We ran TM on Ti2RhPdGa2 (space group P-6m2) and found that its near-Fermi-level density of states (DOS, window half-width ≈ 0.2 eV) is 0.527 states/eV per atom.

When Zr2Ti2C3 (space group R-3m) is calculated with r2SCAN, the near-Fermi-level density of states (DOS, window half-width ≈ 0.2 eV) is 0.654 states/eV per atom.

When WPd3 (space group P6_3/mmc) is calculated with HSE06, the near-Fermi-level density of states (DOS, window half-width ≈ 0.2 eV) is 0.559 states/eV per atom, the polycrystalline shear modulus in the Voigt-Reuss-Hill approximation is 91.36 GPa, the aggregate Young's modulus Y (VRH) is 243.7 GPa, the elastic constant C11 is 383.2 GPa, the elastic constant C12 is 203.6 GPa and the elastic constant C13 is 147.6 GPa.

When NiCu2Sn4 (space group C2/m) is calculated with OFR2, the near-Fermi-level density of states (DOS, window half-width ≈ 0.2 eV) is 0.351 states/eV per atom.

When Zr2Si3 (space group Fdd2) is calculated with vdW-DF2, the near-Fermi-level density of states (DOS, window half-width ≈ 0.2 eV) is 0.530 states/eV per atom.

When Ti4IrCu3 (space group P4mm) is calculated with r2SCAN-L, the near-Fermi-level density of states (DOS, window half-width ≈ 0.2 eV) is 0.695 states/eV per atom.

When MgIr2In (space group Fm-3m) is calculated with r2SCAN+rVV10, the near-Fermi-level density of states (DOS, window half-width ≈ 0.2 eV) is 0.269 states/eV per atom and the ⟨vF⟩ is 9.683 10⁵ m/s.

When IrAgZn4Si2 (space group P-6m2) (in the IrRhZn4Si2 lattice) is calculated with vdW-DF-cx, the near-Fermi-level density of states (DOS, window half-width ≈ 0.2 eV) is 0.252 states/eV per atom.

We ran optB88-vdW on YTa2Si2C (space group P4/mmm) and found that its near-Fermi-level density of states (DOS, window half-width ≈ 0.2 eV) is 0.463 states/eV per atom.

When ordered Cd0.5Mg0.5Se (space group P4/mmm) is calculated with MS2, the near-Fermi-level density of states (DOS, window half-width ≈ 0.2 eV) is 0.104 states/eV per atom.

When NbPtCuAl (space group F-43m) is calculated with r2SCAN, the near-Fermi-level density of states (DOS, window half-width ≈ 0.2 eV) is 0.547 states/eV per atom, the ⟨vF⟩ is 4.212 10⁵ m/s, the polycrystalline shear modulus in the Voigt-Reuss-Hill approximation is 33.73 GPa, the aggregate Young's modulus Y (VRH) is 95.62 GPa, the elastic constant C11 is 207.3 GPa and the elastic constant C12 is 185.9 GPa.

We ran r2SCAN on TaTiGe2Si2 (space group C2) (in the ZrTiGe2Si2 lattice) and found that its near-Fermi-level density of states (DOS, window half-width ≈ 0.2 eV) is 0.327 states/eV per atom, its polarization-averaged intraband plasma energy is 4.395 eV and its orientationally averaged ρλ figure of merit is 17.38 10⁻¹⁶ Ω m².

We ran rev-vdW-DF2 on Au2LiZn4 (space group R-3m) and found that its near-Fermi-level density of states (DOS, window half-width ≈ 0.2 eV) is 0.288 states/eV per atom.

We ran HSE06 on Co2AlSi (space group P4/mmm) and found that its near-Fermi-level density of states (DOS, window half-width ≈ 0.2 eV) is 0.193 states/eV per atom, its degree of spin polarisation around EF is 27.20 %, its polycrystalline shear modulus in the Voigt-Reuss-Hill approximation is 118.6 GPa, its aggregate Young's modulus Y (VRH) is 298.9 GPa, its elastic constant C11 is 378.7 GPa and its elastic constant C12 is 104.4 GPa.

When Pt2AuZn3 (space group P4/mmm) (4.5 GPa) is calculated with HSE06, the near-Fermi-level density of states (DOS, window half-width ≈ 0.2 eV) is 0.196 states/eV per atom.

When iron dinitride (FeN2) (space group Pnnm) (in the RuN2 lattice) is calculated with PBEsol, the near-Fermi-level density of states (DOS, window half-width ≈ 0.2 eV) is 1.172 states/eV per atom, the degree of spin polarisation around EF is -61.18 % and the largest local magnetic moment (spin contribution) is 1.667 Bohr magnetons.